Simulation summary

We ran optPBE-vdW on As3Ga6InN4 (R3m) (biaxially strained by +1% in the (0001) plane) and found that its D(E) averaged from about 0.4 eV below to about 0.4 eV above EF is 0.104 states/eV per atom. We ran DFT-PBEsol on Pd3NiSn2Sb6 (palladium nickel tin antimonide) (R-3) and found that its D(E) averaged from about 0.4 eV below to about 0.4 eV above EF is 0.434 states/eV per atom. When MnIr3O8 (manganese iridium oxide) (R-3m) (uniaxial strain ∥ [11-20]: +2%) is calculated with MS-B86bl, the D(E) averaged from about 0.4 eV below to about 0.4 eV above EF is 0.648 states/eV per atom, the spin polarization ratio near the Fermi energy is 4.56 % and the maximum atom-resolved spin moment is 3.054 Bohr magnetons. When PdCo2PtGe2 (Amm2) (at 3 GPa) is calculated with vdW-DF2, the D(E) averaged from about 0.4 eV below to about 0.4 eV above EF is 0.685 states/eV per atom and the maximum atom-resolved spin moment is 1.093 Bohr magnetons.